Compound	System	Functional	Remark	Result
unsupported 5-cation-layer HfO$_{2}$ (101) slab cleaved from the tetragonal P42/nmc phase	indexed in a 3.6 × 3.6 × 5.2 Å basis, double-sided H$_{2}$O adsorption, 5 per side per 45 Å² cell	one-shot HSE06 on r2SCAN+rVV10 orbitals and geometries	not checked against measurements; it may have no barrier to the lower form; only metastable	energy with respect to the bulk monoclinic (P21/c) phase and isolated H$_{2}$O at 0 K 33.3 meV per cation
unsupported (100) nanosheet comprising 6 cationic layers of orthorhombic Pca21-Hf$_{0.5}$Zr$_{0.5}$O$_{2}$	c-axis polarization, alternating hafnium and zirconium planes, H$_{2}$O uptake of 3 per 26 Å² per side	PBEsol on r2SCAN+rVV10 geometries	not checked against measurements	energy with respect to the bulk monoclinic (P21/c) phase and isolated H$_{2}$O at 0 K -96.9 meV per cation; ΔE$_{bulk}$ of the parent phase relative to the m-phase (P21/c) 55.2 meV per cation
a free-standing (111) film of 5 cation layers cut from monoclinic (P21/c) ZrO2	with 1 H2O taken up on each face per 49 Å² cell	one-shot HSE06 on r2SCAN+rVV10 orbitals and geometries	not checked against measurements	energy with respect to the bulk monoclinic (P21/c) phase and isolated H$_{2}$O at 0 K 240.1 meV per cation